DFT results

- 6H-perovskite Ba₃MgSb₂O₉: r2SCAN meta-GGA rms displacement at 298 K (Ba, c) 0.091 Å, rms displacement at 298 K (Ba, perpendicular to c) 0.081 Å, rms displacement at 298 K (Mg, c) 0.074 Å, rms displacement at 298 K (Mg, perpendicular to c) 0.075 Å, rms displacement at 298 K (Sb, c) 0.057 Å, rms displacement at 298 K (Sb, perpendicular to c) 0.061 Å
- CaYO(BO₃) (#62): r2SCAN meta-GGA rms displacement at 298 K (B, a) 0.073 Å, rms displacement at 298 K (B, b) 0.079 Å, rms displacement at 298 K (B, c) 0.073 Å, rms displacement at 298 K (O, a) 0.079 Å, rms displacement at 298 K (O, b) 0.096 Å, rms displacement at 298 K (O, c) 0.084 Å
- magnesium zinc zirconium oxide MgZnZrO₄ (#74): r2SCAN meta-GGA rms displacement at 298 K (Zr, a) 0.079 Å, rms displacement at 298 K (Zr, b) 0.057 Å, rms displacement at 298 K (Zr, c) 0.066 Å, rms displacement at 298 K (O, a) 0.073 Å, rms displacement at 298 K (O, b) 0.072 Å, rms displacement at 298 K (O, c) 0.073 Å
- Mg₂VSbO₆ (#146): r2SCAN meta-GGA rms displacement at 298 K (Mg, c) 0.075 Å, rms displacement at 298 K (Mg, perpendicular to c) 0.068 Å, rms displacement at 298 K (V, c) 0.059 Å, rms displacement at 298 K (V, perpendicular to c) 0.056 Å, rms displacement at 298 K (Sb, c) 0.052 Å, rms displacement at 298 K (Sb, perpendicular to c) 0.051 Å
- Ba5In4Te4S7 (Imm2): r²SCAN+rVV10 rms displacement at 298 K (Ba, a) 0.102 Å, rms displacement at 298 K (Ba, b) 0.122 Å, rms displacement at 298 K (Ba, c) 0.125 Å, rms displacement at 298 K (In, a) 0.109 Å, rms displacement at 298 K (In, b) 0.121 Å, rms displacement at 298 K (In, c) 0.121 Å
- MnVF5·2H2O (Imma): r²SCAN+U rms displacement at 298 K (Mn, a) 0.090 Å, rms displacement at 298 K (Mn, b) 0.102 Å, rms displacement at 298 K (Mn, c) 0.111 Å, rms displacement at 298 K (V, a) 0.071 Å, rms displacement at 298 K (V, b) 0.081 Å, rms displacement at 298 K (V, c) 0.096 Å
- Fe₃(BO₃)F₃ (#176): r²SCAN+U rms displacement at 298 K (F, c) 0.095 Å, rms displacement at 298 K (F, perpendicular to c) 0.109 Å
- In₂Te₅(I): r²SCAN+rVV10 rms displacement at 298 K (In, a) 0.142 Å, rms displacement at 298 K (In, b) 0.183 Å, rms displacement at 298 K (In, c) 0.164 Å, rms displacement at 298 K (Te, a) 0.143 Å, rms displacement at 298 K (Te, b) 0.174 Å, rms displacement at 298 K (Te, c) 0.147 Å